Simulation summary

bare TiN(100) slab, reaction [C6H6N]* + SiH3(NSi2H6) → NSi2H6* + [C6H6N]SiH3 at a full inhibitor layer of aniline (bound by aniline → C6H6N* + ½ H2; 4.5 per nm²), in-plane cell area 1.78 nm², pressure of the gas 10 Pa | transition-state theory on optB88-vdW//r2SCAN+rVV10 (remark: not checked against measurements; a higher saddle may lie on the way; from a constrained structure, not a true saddle; its electronic state is in doubt; other bonds change too; the top may be a constrained point on the way into the layer; with estimated vibrations) | log10 of the surface reaction rate constant relative to the adsorbed state, k in s⁻¹, T = 250 °C: -20.2
OH-terminated amorphous HfO2 (6.7 OH nm⁻²), reaction HfCl4 → HfCl3* + Cl* at a full inhibitor layer of benzoic acid (bound by PhCOOH + OH* → C7H5O2* + H2O; 5.0 per nm²), less one molecule per cell,, lateral cell area: 1.19 nm² | HSE06-D3(BJ)//r2SCAN+rVV10 (remark: not checked against measurements; one patch of a glass that a learned potential made; the top may be a constrained point on the way into the layer) | apparent barrier (transition state vs. separated reactants): 0.15 eV | shift of the transition-state energy by the inhibitor, inhibited less uninhibited surface, each at its best site: 2.51 eV